Calculated properties

At the r²SCAN level, a sheet of TlGaSSe (remark: doubtful) shows an electron affinity of 4.5 eV. According to PBE0@PBE, a sheet of WTe2 has an electron affinity of 3.1 eV.